orthorhombic Mg2Zn3Ga3 (space group Pmmm, orthorhombic) was studied in r2SCAN, where its spectral reflectance R(λ) at 450 nm equals 87 %, its spectral reflectance R(λ) at 550 nm equals 86 %, its spectral reflectance R(λ) at 633 nm equals 85 % and its spectral reflectance R(λ) at 650 nm equals 85 %.